DFT results

Pd4Cu3 [C2/m], (201) surface | r2SCAN | work function: 4.95 eV
(221)-oriented Hf₂CuSi₂ surface [P4/mbm] | r2SCAN | work function: 4.21 eV
(120)-oriented Zr₈O₃N surface [P2/m] | r2SCAN | work function: 3.16 eV
(110)-oriented YRh₂Si surface [Fm3̄m] | r2SCAN | work function: 3.38 eV
SrRh2Ge2 [I4/mmm], (105) surface | r2SCAN | work function: 3.16 eV
(101)-oriented CoAl₆ surface [Cmcm], no spin | r2SCAN | work function: 4.29 eV
ScNiGe [Pnma], (100) surface, no spin | r2SCAN | work function: 2.74 eV
(0001)-oriented Pr₂Ga₂I surface [P6₃/mmc] | r2SCAN+rVV10 | work function: 3.40 eV
(112̄6)-oriented Ti₃N surface [R3̄c] | r2SCAN | work function: 3.32 eV
(211)-oriented face-centered cubic Co surface | r2SCAN | work function: 4.61 eV; vs experimental value: Co (fcc, Fm-3m): work function = 5 eV
(111)-oriented Hf₂IrGe surface [P2₁/m] | r2SCAN | work function: 4.25 eV
(130)-oriented Hf₃GaO surface [Cmcm] | r2SCAN | work function: 3.96 eV
Bi3Te2Se2 [C2/m], (001) surface | r2SCAN+rVV10 | work function: 4.06 eV
(201)-oriented ScCoSi surface [Pnma] | r2SCAN+rVV10 | work function: 3.92 eV
(101)-oriented Zr₂Ni₂Cu surface [Immm], no spin | r2SCAN | work function: 3.36 eV
Rh2FeAl [Fm-3m], (110) surface | r2SCAN | work function: 4.73 eV